First-principles data

When Cl(O) (4-fold site) in CaCu2O3 (Pmmn) (substituted fraction x = 1/24) is calculated with r2SCAN meta-GGA (remark: doubtful: two programs disagree under PBEsol), the lattice parameter a is 4.208 Å and the cell parameter along the b axis is 10.07 Å.
When MgWRh2 (P4/mmm) is calculated with PBEsol+DMFT, the maximum long-time d-shell magnetic moment in the paramagnetic phase is 0.046 μB, the largest instantaneous d-shell magnetic moment is 1.172 μB and the mass enhancement factor is 1.062.
We ran HSE06 hybrid DFT on the (010) surface of RuBiSb (P21/c) (6.8 Å film) and found that its E_vac − E_VBM is 4.7 eV.
When a neutral C interstitial in RhCo3 (P63/mmc) (24-atom cell, Co-rich) is calculated with r2SCAN+rVV10, the formation energy is 1.0 eV.
When a slab model of the (100) surface of WIr3 (thickness ≈ 9 Å, indexed as {0001} in the underlying hexagonal cell, Rh substituted for the outermost Ir) is calculated with HSE06 hybrid DFT, the calculated Eg is 0.0 eV.
When the (110) surface of copper germanium sulphide (Cmc2_1) (11.1 Å slab) is calculated with SevenNet-0 (machine-learned potential), the E_surf is 0.3 J m-2.
When the (11-20) surface of Cd3ZnSTe3 (R3m) (11.0 Å slab) is calculated with HSE06 hybrid DFT, the E_surf is 0.2 J m-2.
We ran AM05 on CsBr2 (C2/m) and found that its formation energy is -1.3 eV per atom.